polar orthorhombic (Pca21) Hf0.5Zr0.5O2 with Y on 6.25% of the cation sites and compensating vacancies on 1.56% of the O sites, (001) film at +2% biaxial strain, one quasi-random Hf15Zr15Y2O63 cell; r2SCAN+rVV10; mean Born effective charge of Y 3.95 e; mean Born effective charge of Hf 5.21 e; mean Born effective charge of Zr 5.28 e; mean Born effective charge of O -2.62 e